Simulation summary

PBEsol on r2SCAN geometries run on TiB₂ in #191, Re diffusing by the vacancy mechanism, at a Ti lattice site with a paired Ti vacancy, rich limits bounded by the pure elements or by spontaneously forming vacancies, no competing compounds included (remark: the same calculation in r2SCAN missed its lab check; may not be converged with the cell's size; diffusion in real samples may be far faster) finished: activation energy for diffusion including vacancy formation in the titanium-rich limit = 12.10 eV, activation energy for diffusion including vacancy formation in the boron-rich limit = 8.72 eV
r2SCAN run on OsAl in #221, vanadium diffusing by the vacancy mechanism, at an Al lattice site with a paired Al vacancy, rich limits bounded by the pure elements or by spontaneously forming vacancies, no competing compounds included (remark: this method missed its lab check; a lower, disordered structure isn't counted; diffusion in real samples may be far faster) finished: activation energy for diffusion including vacancy formation in the osmium-rich limit = 7.12 eV, activation energy for diffusion including vacancy formation in the aluminum-rich limit = 8.01 eV
r2SCAN run on ScAl in #221, Zr diffusing by the vacancy mechanism, at a Sc lattice site with a paired Sc vacancy, rich limits bounded by the pure elements or by spontaneously forming vacancies, no competing compounds included (remark: this method missed its lab check; the whole cell distorts, so it may depend on the cell's size; diffusion in real samples may be far faster) finished: activation energy for diffusion including vacancy formation in the scandium-rich limit = 2.74 eV, activation energy for diffusion including vacancy formation in the aluminum-rich limit = 1.76 eV
optB86b-vdW on r2SCAN geometries run on Pd₂Si in #189, Bi diffusing by the vacancy mechanism, at a Pd lattice site with a paired Pd vacancy, rich limits bounded by the pure elements or by spontaneously forming vacancies, no competing compounds included (remark: the same calculation in r2SCAN missed its lab check; diffusion in real samples may be far faster) finished: activation energy for diffusion including vacancy formation in the palladium-rich limit = 2.41 eV, activation energy for diffusion including vacancy formation in the silicon-rich limit = 1.40 eV
RPBE on r2SCAN geometries run on Al in #225, K diffusing by the vacancy mechanism, substitutional on the Al site, paired with V_Al (remark: the same calculation in r2SCAN missed its lab check on differences between solutes) finished: activation energy of diffusion with equilibrium vacancies = 0.62 eV, activation energy for diffusion with a frozen-in vacancy concentration = 0.07 eV
r2SCAN run on HfC in #225, Co diffusing by the vacancy mechanism, at a C lattice site with a paired C vacancy, rich limits bounded by the pure elements or by spontaneously forming vacancies, no competing compounds included (remark: this method missed its lab check; a lower path may be missing; diffusion in real samples may be far faster) finished: activation energy for diffusion including vacancy formation in the hafnium-rich limit = 2.56 eV, activation energy for diffusion including vacancy formation in the carbon-rich limit = 4.00 eV
RPBE on r2SCAN geometries run on Ni₂Al₃ in #164, Sn diffusing by the vacancy mechanism, at an Al lattice site with a paired Al vacancy, rich limits bounded by the pure elements or by spontaneously forming vacancies, no competing compounds included (remark: the same calculation in r2SCAN missed its lab check; an upper bound; diffusion in real samples may be far faster) finished: activation energy for diffusion including vacancy formation in the nickel-rich limit = 2.38 eV, activation energy for diffusion including vacancy formation in the aluminum-rich limit = 3.38 eV
PBEsol on r2SCAN geometries run on RhSi in #62, Cd diffusing by the vacancy mechanism, Si-substitutional, in a pair with V_Si, axes chosen so that c > a > b, rich limits at Δμ_i = 0 or zero vacancy formation energy, whichever is reached first, without other compounds (remark: the same calculation in r2SCAN missed its lab check; diffusion in real samples may be far faster) finished: activation energy for diffusion including vacancy formation in the rhodium-rich limit = 2.24 eV, activation energy for diffusion including vacancy formation in the silicon-rich limit = 4.01 eV
r2SCAN run on Ta in Im-3m, Os migration by the vacancy mechanism, on Ta's site, paired with a vacancy of Ta (remark: this method missed its lab check on differences between solutes) finished: activation energy of diffusion with equilibrium vacancies = 5.20 eV, activation energy for diffusion with a frozen-in vacancy concentration = 2.03 eV
r2SCAN run on Ti3SiC2 in P63/mmc, Ga migration by the vacancy mechanism, on Si's site, paired with a vacancy of Si (remark: this method missed its lab check; diffusion in real samples may be far faster) finished: E_a for diffusion, equilibrium c_v, vs. bulk Si = 2.93 eV
PBEsol on r2SCAN geometries run on RuAl in #221, Hf diffusing by the vacancy mechanism, starting pair Hf_Ru–V_Ru, lowest pair with Hf at Al's site, elemental or spontaneous-vacancy rich limits, no competing compounds (remark: the same calculation in r2SCAN missed its lab check; an upper bound; diffusion in real samples may be far faster) finished: activation energy for diffusion including vacancy formation in the ruthenium-rich limit = 4.00 eV, activation energy for diffusion including vacancy formation in the aluminum-rich limit = 2.75 eV
RPBE on r2SCAN geometries run on Ti₂N in #136, Ga diffusing by the vacancy mechanism, at a Ti lattice site with a paired Ti vacancy, rich limits bounded by the pure elements or by spontaneously forming vacancies, no competing compounds included (remark: the same calculation in r2SCAN missed its lab check; diffusion in real samples may be far faster) finished: activation energy for diffusion including vacancy formation in the titanium-rich limit = 5.22 eV, activation energy for diffusion including vacancy formation in the nitrogen-rich limit = 3.45 eV
PBEsol on r2SCAN geometries run on TiSi₂ in #70, Bi diffusing by the vacancy mechanism, Si-substitutional, in a pair with V_Si, axes chosen so that c > b > a, rich limits at Δμ_i = 0 or zero vacancy formation energy, whichever is reached first, without other compounds (remark: the same calculation in r2SCAN missed its lab check; diffusion in real samples may be far faster) finished: activation energy for diffusion including vacancy formation in the titanium-rich limit = 2.42 eV, activation energy for diffusion including vacancy formation in the silicon-rich limit = 3.43 eV
optB86b-vdW on r2SCAN geometries run on MoN in #62, Pt diffusing by the vacancy mechanism, on the Mo site, paired with a V_Mo, axes b < c < a, rich limits from the pure elements or spontaneous vacancy formation, competing phases ignored (remark: the same calculation in r2SCAN missed its lab check; the perfect host can distort, which makes this less sure; a structure wasn't relaxed in its final electronic state; diffusion in real samples may be far faster) finished: activation energy for diffusion including vacancy formation in the molybdenum-rich limit = 3.35 eV, activation energy for diffusion including vacancy formation in the nitrogen-rich limit = 2.28 eV
PBEsol on r2SCAN geometries run on AuAl₂ in #225, Ru diffusing by the vacancy mechanism, at an Al lattice site with a paired Al vacancy, rich limits bounded by the pure elements or by spontaneously forming vacancies, no competing compounds included (remark: the same calculation in r2SCAN missed its lab check; an upper bound; diffusion in real samples may be far faster) finished: activation energy for diffusion including vacancy formation in the gold-rich limit = 1.96 eV, activation energy for diffusion including vacancy formation in the aluminum-rich limit = 2.63 eV
PBEsol on r2SCAN geometries run on ZrC in Fm-3m, Sn migration by the vacancy mechanism, on Zr's site, paired with a vacancy of Zr, rich limits set by the pure elements or spontaneous vacancies, ignoring other compounds (remark: the same calculation in r2SCAN missed its lab check; a lower path may be missing; diffusion in real samples may be far faster) finished: activation energy for diffusion including vacancy formation in the zirconium-rich limit = 10.56 eV, activation energy for diffusion including vacancy formation in the carbon-rich limit = 9.59 eV
PBEsol on r2SCAN geometries run on NiSi₂ in #225, W diffusing by the vacancy mechanism, at a Ni lattice site with a paired Ni vacancy, rich limits bounded by the pure elements or by spontaneously forming vacancies, no competing compounds included (remark: the same calculation in r2SCAN missed its lab check; diffusion in real samples may be far faster) finished: activation energy for diffusion including vacancy formation in the nickel-rich limit = 5.58 eV, activation energy for diffusion including vacancy formation in the silicon-rich limit = 4.23 eV
PBEsol on r2SCAN geometries run on RuSi in #221, In diffusing by the vacancy mechanism, at a Si lattice site with a paired Si vacancy, rich limits bounded by the pure elements or by spontaneously forming vacancies, no competing compounds included (remark: the same calculation in r2SCAN missed its lab check; diffusion in real samples may be far faster) finished: activation energy for diffusion including vacancy formation in the ruthenium-rich limit = 2.23 eV, activation energy for diffusion including vacancy formation in the silicon-rich limit = 3.15 eV
optB86b-vdW on r2SCAN geometries run on Ag in #225, Ag vacancy (V_{Ag}) diffusion, native-atom diffusion, not impurity diffusion finished: activation energy of diffusion with equilibrium vacancies = 1.59 eV
r2SCAN run on TaN in #187, Rh diffusing by the vacancy mechanism, at a N lattice site with a paired N vacancy, rich limits bounded by the pure elements or by spontaneously forming vacancies, no competing compounds included (remark: this method missed its lab check; diffusion in real samples may be far faster) finished: activation energy for diffusion including vacancy formation in the tantalum-rich limit = 5.60 eV, activation energy for diffusion including vacancy formation in the nitrogen-rich limit = 8.26 eV
PBEsol on r2SCAN geometries run on NbN in #187, Fe diffusing by the vacancy mechanism, at a N lattice site with a paired N vacancy, rich limits bounded by the pure elements or by spontaneously forming vacancies, no competing compounds included (remark: the same calculation in r2SCAN missed its lab check; diffusion in real samples may be far faster) finished: activation energy for diffusion including vacancy formation in the niobium-rich limit = 3.16 eV, activation energy for diffusion including vacancy formation in the nitrogen-rich limit = 5.83 eV
optB86b-vdW on r2SCAN geometries run on Nb in Im-3m, Be migration by the vacancy mechanism, on Nb's site, paired with a vacancy of Nb (remark: the same calculation in r2SCAN missed its lab check on differences between solutes) finished: activation energy of diffusion with equilibrium vacancies = 3.30 eV, activation energy for diffusion with a frozen-in vacancy concentration = 0.50 eV
r2SCAN run on Nb₄N₃ in #139, Cd diffusing by the vacancy mechanism, at a Nb lattice site with a paired Nb vacancy, rich limits bounded by the pure elements or by spontaneously forming vacancies, no competing compounds included (remark: this method missed its lab check; diffusion in real samples may be far faster) finished: activation energy for diffusion including vacancy formation in the niobium-rich limit = 5.01 eV, activation energy for diffusion including vacancy formation in the nitrogen-rich limit = 3.38 eV
optB86b-vdW on r2SCAN geometries run on Nb₂N in #162, In diffusing by the vacancy mechanism, at a Nb lattice site with a paired Nb vacancy, rich limits bounded by the pure elements or by spontaneously forming vacancies, no competing compounds included (remark: the same calculation in r2SCAN missed its lab check; diffusion in real samples may be far faster) finished: activation energy for diffusion including vacancy formation in the niobium-rich limit = 6.00 eV, activation energy for diffusion including vacancy formation in the nitrogen-rich limit = 4.43 eV